Calculated properties

tetragonal SiS2 in I-42d, +0.75% biaxial strain in the (001) plane by PBEsol0 → calculated lowest direct bandgap 4.516 eV
Ge3SiO8 in C2/m by GW (G0W0 from PBE) → calculated lowest direct bandgap 4.707 eV
KScTi₂O₆ in Pmm2, no. 25, at a pressure of 10 GPa by GGA-PBE → calculated lowest direct bandgap 3.171 eV
GaAl₂As₃ in P3m1, no. 156 by GW (G0W0 from LDA) → calculated lowest direct bandgap 1.634 eV
parascandolaite (potassium magnesium fluoride) by GW (G0W0 from PBE) → calculated lowest direct bandgap 11.69 eV
HfZrO4 in Pc by GW (G0W0 from PBE) → calculated lowest direct bandgap 5.495 eV
Pb2SnTiO6 in P4mm, -3% uniaxial strain along [100], other dimensions held by DFT-LDA → calculated lowest direct bandgap 2.180 eV
Li₂TaNbO₆ in R3, no. 146, under biaxial strain of +4.5% in the (0001) plane by HSE06@PBE → calculated lowest direct bandgap 5.841 eV